tetragonal perovskite PbTiO3 was studied in DFT-PBE, where its total magnetic moment per atom equals 0.00 Bohr magnetons per atom.

Within DFT-r2SCAN, half-Heusler UPtSn is found to have a total magnetic moment per atom of 0.00 Bohr magnetons per atom.

ordered Cs0.75Li0.25Sn (Pmmn, #59) was studied in DFT-PBE, where its total magnetic moment per atom equals 0.00 Bohr magnetons per atom.

Ca7Ge (Fm-3m, #225) was studied in DFT-r2SCAN, where its total magnetic moment per atom equals 0.00 Bohr magnetons per atom.

La2Rh2Bi (P6_3/mmc, #194) was studied in DFT-r2SCAN, where its total magnetic moment per atom equals 0.17 Bohr magnetons per atom.

TiMoSn4 (I4/mcm) was studied in DFT-r2SCAN, where its total magnetic moment per atom equals 0.00 Bohr magnetons per atom.

Sm5CuBi3 (P6_3/mcm, #193) was studied in DFT-PBEsol (remark: 4f moments left out), where its total magnetic moment per atom equals 0.00 Bohr magnetons per atom.

Within DFT-r2SCAN, layered LiMnO2 is found to have a total magnetic moment per atom of 0.00 Bohr magnetons per atom.

Within DFT-r2SCAN, GaB4O6N (P6_3mc, #186) is found to have a total magnetic moment per atom of 0.00 Bohr magnetons per atom.

Within DFT-r2SCAN, VOF (Pmn2_1, #31) is found to have a total magnetic moment per atom of 0.67 Bohr magnetons per atom.

Within vdW-DF3-opt2, Sr2SeI2 (P-3m1, #164) is found to have a total magnetic moment per atom of 0.00 Bohr magnetons per atom.

Within r2SCAN+rVV10, Cs2HgSn (Cmcm) is found to have a total magnetic moment per atom of 0.00 Bohr magnetons per atom.

KNbTeO6 (Imma) was studied in r2SCAN+rVV10, where its total magnetic moment per atom equals 0.00 Bohr magnetons per atom.

Na2HgHfF8 (P222) was studied in DFT-r2SCAN, where its total magnetic moment per atom equals 0.00 Bohr magnetons per atom.

PHF2 (Cmc21) was studied in r2SCAN+rVV10, where its total magnetic moment per atom equals 0.00 Bohr magnetons per atom.

Within DFT-r2SCAN, Cs2BaS2 (Ibam, #72) is found to have a total magnetic moment per atom of 0.00 Bohr magnetons per atom.

Within r2SCAN+U+rVV10, InTi2Cl6 (C2/m, #12) (remark: the magnetic order is undecided) is found to have a total magnetic moment per atom of 0.00 Bohr magnetons per atom.

KMn2As2 (I4/mmm, #139) was studied in DFT-r2SCAN, where its total magnetic moment per atom equals 0.00 Bohr magnetons per atom.

Within r2SCAN+U, CrO(OH) (R3m, #160) is found to have a total magnetic moment per atom of 0.00 Bohr magnetons per atom.

Within DFT-HSE06, CaPb2F6 (P-62m, #189) is found to have a total magnetic moment per atom of 0.00 Bohr magnetons per atom.

Within DFT-PBE, NaGd3F10 (R3, #146) is found to have a total magnetic moment per atom of 0.50 Bohr magnetons per atom.

KFeZr2Se5 (P2_1/m, #11) was studied in DFT-r2SCAN, where its total magnetic moment per atom equals 0.00 Bohr magnetons per atom.

Li5Al2Mo3O10 (Cmc2_1, #36) was studied in r2SCAN+U, where its total magnetic moment per atom equals 0.00 Bohr magnetons per atom.

ordered BeSe0.5S0.5 (I-42d, #122) was studied in HSEsol, where its total magnetic moment per atom equals 0.00 Bohr magnetons per atom.

Within DFT-r2SCAN, Pt3Si (Pm-3m, #221) is found to have a total magnetic moment per atom of 0.00 Bohr magnetons per atom.

Within r2SCAN+U, MnSnO4 (I4_1md, #109) is found to have a total magnetic moment per atom of 0.00 Bohr magnetons per atom.

Within DFT-PBE, BeBO2F (Cc, #9) is found to have a total magnetic moment per atom of 0.00 Bohr magnetons per atom.

Ba11Co4O20 (P422, #89) was studied in r2SCAN+U (remark: the magnetic order is undecided), where its total magnetic moment per atom equals 0.06 Bohr magnetons per atom.

KLiBeF4 (P6_3, #173) was studied in r2SCAN0, where its total magnetic moment per atom equals 0.00 Bohr magnetons per atom.

Zr5Si3B (P6_3/mcm, #193) was studied in DFT-PBE, where its total magnetic moment per atom equals 0.00 Bohr magnetons per atom.

Within DFT-r2SCAN, V2F9 (P1) (remark: the magnetic order is undecided) is found to have a total magnetic moment per atom of 0.09 Bohr magnetons per atom.

Th2Ni2In (P4/mbm, #127) was studied in DFT-PBEsol, where its total magnetic moment per atom equals 0.00 Bohr magnetons per atom.